ordered Ga0.8Al0.2P (Imm2), (100) face, 7.8 Å thick film | DFT-PBE (remark: doubtful: the k-points may have missed a band edge, or a crossing of bands) | conduction band minimum below the vacuum level: 4.10 eV
AlN (Fm-3m), (001) face, 6.1 Å thick film | r²SCAN+rVV10 | valence band maximum below the vacuum level: 5.04 eV; vs lab value: AlN (P63mc): ionisation energy = 9.5 eV (air-exposed epitaxial film, unchanged after sputter and anneal, synchrotron ARUPS)
ZrTi2N2O (I4mm), (110) surface, 10.9 Å film | DFT-PBEsol | nearest-neighbor distance averaged over all atoms: 2.091 angstrom | film thickness (nucleus to nucleus): 9.030 angstrom | min. internuclear distance: 2.017 angstrom
FeCo4 (C2/m), (100) face, 3.6 Å thick film | DFT-PBEsol | surface energy: 2.89 J/m2
K2As2SnS6 (P-3), substitutional Cd impurity at the As site, 1 out of 6 | DFT-PBEsol | substitutional energy: 0.97 eV
InGaBi2 (P-4m2), (001) surface, 19.1 Å film | MACE-MPA-0 (machine-learned potential) | surface energy: 0.14 J/m2
AgCuZn2 (P4/mmm) | DFT-PBE | volume per atom: 14.6 Å3/atom
HfSn3O8 (P2/m), substitutional Ga impurity at the Sn site (site 2 of 2), 1 out of 6 | DFT (LDA) | theoretical widest band gap in the vicinity of the Fermi level: 1.577 eV | theoretical occupied-unoccupied gap: 0.000 eV
ordered Hf0.5Ti0.5O2 (C2/m) | DFT-PBE | min. internuclear distance: 1.871 angstrom
Sn2CGe (R3m) | PET-OMat-S (machine-learned potential) (remark: without LO-TO splitting) | ω_max(Γ): 497 cm-1
cubic Ag2O (Pn-3m), (111) surface, 8.1 Å film | DFT-HSE06 | conduction band minimum below the vacuum level: 4.23 eV
Hf3ZrCN (Amm2), (010) face, 3.8 Å thick film | DFT-PBEsol | N(E) within ~0.2 eV of EF: 0.964 states/eV per atom
rock salt ScP, (001) face, 15.8 Å thick film | vdW-DF-cx (remark: doubtful: it includes the strain energy of another functional's geometry) | surface energy: 1.06 J/m2
NiSiAs (F-43m) | DFT-PBEsol | N(E) within ~0.2 eV of EF: 0.580 states/eV per atom | average electron speed at the Fermi level: 5.809 10⁵ m/s
WSeTe (P-6m2) | rev-vdW-DF2 | unit cell dimension a: 3.415 angstrom | c-axis lattice parameter: 27.28 angstrom
ordered Si0.5Ge0.5 (Pmma), (100) face, 5.9-Å-thick slab passivated with hydrogen | DFT-PBE | valence band maximum below the vacuum level: 4.73 eV
TaNbVN3 (Amm2), neutral V-on-Nb antisite, 30-atom cell | DFT-PBE | average outward displacement of the defect's nearest neighbors: -0.032 angstrom | max. displacement of host atoms: 0.036 angstrom
AlAs, neutral Al vacancy, supercell of 54 atoms, under arsenic-rich conditions | DFT-PBEsol (remark: doubtful: it includes the strain energy of another functional's geometry) | E_f: 3.02 eV
3C-SiC (F-43m), (110) face, 13.9-Å-thick slab passivated with hydrogen | vdW-DF | conduction band minimum below the vacuum level: 3.37 eV
Hf5Si3N (P6_3/mcm), substitutional vanadium impurity at the Hf site (8-fold site), 1 out of 20 | DFT-PBE | substitutional energy: -0.02 eV
Rh, neutral He interstitial defect, simulation box of 27 atoms | r²SCAN+rVV10 | N(E) within ~0.4 eV of EF: 1.311 states/eV per atom
chalcopyrite CuAlTe2, (110) face, 6.5 Å thick film | revPBE | conduction band minimum below the vacuum level: 4.47 eV
Ti3CN2 (I4/mmm), (001) face, 6.4 Å thick film | DFT-PBEsol | surface energy: 1.38 J/m2
BaGe3 (P6_3/mmc) | PET-OMAD-S (machine-learned potential) | E_form: -0.41 eV/atom
VB, (001) film, about 9 Å thick, with W for the outermost V | DFT-PBEsol | E_vac − EF: 4.39 eV
hcp Cu, (0001) face, 16.6 Å thick film | DFT-PBE | E_vac − EF: 4.82 eV; vs lab value: Cu (phase not stated): work function = 4.59 eV (one particular crystal face)
YIn3N4 (Pm-3m), substitutional O impurity at the N site (next to 4 In and 2 Y), 1 out of 16 | DFT-r2SCAN | substitutional energy: -3.06 eV
SrSbSe3, 2D sheet | MS2 | theoretical band-gap energy: 1.75 eV
GdSb (Fm-3m) | DFT-PBE | theoretical band-gap energy: 0.00 eV
MnFe2Ni3 (P2/m) | DFT-PBEsol | volume per atom: 10.8 Å3/atom
In3ScAl2N6 (P31m), substitutional Sn impurity at the In site, 1 out of 9 | AM05 | theoretical widest band gap in the vicinity of the Fermi level: 1.279 eV | theoretical occupied-unoccupied gap: 0.000 eV
orthorhombic RuB2, neutral H interstitial defect, supercell of 24 atoms, under boron-rich conditions | DFT-PBEsol | E_f: 1.34 eV